DFT results

DFT (PBEsol) run on andalusite (Al2SiO5) finished: static k value = 7.2; vs lab value: static permittivity = 8.28 (andalusite)
r2SCAN meta-GGA run on IrLiRb2Br6 (space group P-3m1), (11-20) biaxial strain, ε = -1.2% finished: static k value = 7.5
r2SCAN meta-GGA run on ZrMo2O8 (space group C2/c), +1% uniaxial strain along [100] finished: static k value = 13.9
DFT (PBEsol) run on ordered Cd0.25Zn0.75S0.5Se0.5 (space group R3m), lattice fixed to that of MgZn3S2Se2 (remark: doubtful) finished: static k value = 9.9
r2SCAN meta-GGA run on Al2GaN3 (space group Cc) finished: static k value = 8.6
r2SCAN meta-GGA run on SrCu2O2 (space group I41/amd), -2% uniaxial strain along [001] finished: static k value = 15.3
DFT (PBEsol) run on AlGaCaS4 (space group Cmcm) finished: static k value = 9.8
r2SCAN meta-GGA run on PbLaO2Br (space group I4mm), (001) biaxial strain, ε = +2% finished: static k value = 21.2
DFT (PBEsol) run on ordered AlP0.2As0.2Sb0.6 (space group Imm2), at 2 GPa (remark: doubtful) finished: static k value = 12.5
DFT (PBEsol) run on ordered MgIn1.5Ga0.5O4 (space group R-3m), (11-20) biaxial strain, ε = -3.6% finished: static k value = 9.7
r2SCAN+D4 run on ordered Cs0.5Rb0.5InO2 (space group I-4) finished: static k value = 10.1
DFT (PBEsol) run on ordered Mg0.25Cd0.5Zn0.25Se (space group P3m1) (remark: doubtful) finished: static k value = 9.9
DFT (PBEsol) run on WYN3 (space group R3c), -1% uniaxial strain parallel to [11-20] finished: static k value = 78.1
DFT (PBEsol) run on Na3AsS4 (space group Pmn21) finished: static k value = 6.0
r2SCAN meta-GGA run on RaSe2 (space group C2/c), lattice fixed to that of RaS2 (remark: doubtful) finished: static k value = 10.5
DFT (PBEsol) run on rubidium lithium molybdate (space group I-4) finished: static k value = 6.0
r2SCAN+D3(BJ)-ATM run on Ca4AsSeSCl (space group I-4m2), +1% uniaxial strain parallel to [100] finished: static k value = 11.8
r2SCAN meta-GGA run on ordered Mg0.5Hg0.5BeTe2 (space group P-42m) (remark: doubtful) finished: static k value = 11.3
r2SCAN meta-GGA run on Li7O2Cl3 (space group I4/mmm), at 1.5 GPa finished: static k value = 14.8
DFT (PBEsol) run on gallium antimonate (space group P2/c) finished: static k value = 13.7
r2SCAN meta-GGA run on ThLi2Cs2O4 (space group C2/m), lattice fixed to that of Rb2Li2ThO4 finished: static k value = 11.4
DFT (PBEsol) run on BiLuO4 (space group C2/c) (remark: doubtful) finished: static k value = 24.4
r2SCAN meta-GGA run on Al5GaP5As (space group Cm), (001) biaxial strain, ε = -2% finished: static k value = 9.8
DFT (PBEsol) run on Y2Se3 (space group C2/c) (remark: doubtful) finished: static k value = 18.3
DFT (PBEsol) run on Mg2In3AlO8 (space group R-3m) finished: static k value = 9.8
r2SCAN meta-GGA run on Zn2CdRbKSe4 (space group Cm) finished: static k value = 14.7
r2SCAN meta-GGA run on YTeF (space group Pnma), lattice fixed to that of YSeF finished: static k value = 12.9
DFT (PBEsol) run on Sr3NF3 (space group Pm-3m) (remark: doubtful) finished: static k value = 15.2
r2SCAN meta-GGA run on CdCuCsS2 (space group Cmme) finished: static k value = 10.8
r2SCAN meta-GGA run on AlInMgTe4 (space group I-4), under uniaxial strain of +2% in the [100] direction, other dimensions fixed finished: static k value = 9.4
DFT (PBEsol) run on ordered Mg0.5Zn0.5BeSe2 (space group P-42m) finished: static k value = 8.7
DFT (PBEsol) run on InLiNa2Br2Cl4 (space group P1), -1.6% uniaxial strain parallel to [100] finished: static k value = 6.6